Calculated properties

Within HSE, oxygen interstitial (O_i) in amorphous InGaZnO4 (at a site where it rests at charge 0 as a peroxide ion, with O bonded to Ga at 1.99 Å, Zn at 2.06 Å, In at 2.30 Å, and O bonded to Zn at 1.99 Å, Zn at 2.20 Å, Fermi level at the conduction band minimum, against ½O2) (remark: a learned potential made the glass; not checked against measurements, and a related check on crystals missed; a single hole may be bound too weakly; one site in one model) is found to have a formation energy (charge -1) of 0.06 eV. O-precovered Mo(110) (8.0 O per nm²) with adsorbed SiH3SiH2 (supercell area of 1.12 nm²) was studied in rev-vdW-DF2 (remark: this method missed its lab check on clean surfaces; the layer rearranges into a higher form than its reference, and a lower one may exist; an adsorbate has partly split), where its formation energy (against SiH4(g) and H2(g)) equals -2.05 eV and its change in adsorption energy from the clean surface (positive if weaker) equals 0.20 eV. CCH2CH2CCCH2CHC adsorbed on Ir(111) was studied in r2SCAN+rVV10//rev-vdW-DF2 (remark: the same calculation in rev-vdW-DF2 missed its lab check), where its formation energy (against CH4(g) and H2(g)) equals 6.78 eV. MoNCl adsorbed on Mo/N-terminated β-Mo2N(001) was studied in RPBE//rev-vdW-DF2 (remark: the same calculation in rev-vdW-DF2 missed its lab check), where its formation energy (against Mo(s), HCl(g), NH3(g) and H2(g)) equals -0.51 eV. molecular O2 at an interstitial site in a-In-Zn-O (In:Zn atomic ratio 5:1) (at a site beside a void where it rests at charge 0 as a triplet O2 molecule, with O bonded to In at 2.37 Å, In at 2.44 Å, and O bonded to no metal, Fermi level at the conduction band minimum, against O2 gas) was studied in HSE06 (relaxed in HSE06) (remark: a learned potential made the glass; not checked against measurements, and a related check on crystals missed; without dispersion; one site in one model; includes a lasting rearrangement of the glass), where its formation energy (charge -1) equals 0.76 eV. interstitial O in amorphous In-Zn-O with an In/Zn atomic ratio of 1/5 (at a site where it rests at charge 0 as a peroxide ion, with O bonded to Zn at 1.99 Å, In at 2.21 Å, and O bonded to Zn at 2.03 Å, In at 2.20 Å, In at 2.47 Å, Fermi level at the conduction band minimum, against ½O2) was studied in HISS (remark: a learned potential made the glass; not checked against measurements, and a related check on crystals missed; one site in one model), where its formation energy (charge 0) equals 0.53 eV and its formation energy (charge -2) equals -1.73 eV. Within PBEsol on r2SCAN geometries, a neutral vacancy on the W sublattice (V_W) in hexagonal WC (P-6m2, no. 187) (remark: not checked against measurements) is found to have a formation energy (against bulk W) of 6.75 eV. Within optB88-vdW//rev-vdW-DF2, cyclic surface species [C(C(C)2)CHCHC(CH2)CHCH] on Ru(0001) (remark: the same calculation in rev-vdW-DF2 missed its lab check) is found to have a formation energy (against CH4(g) and H2(g)) of 9.34 eV.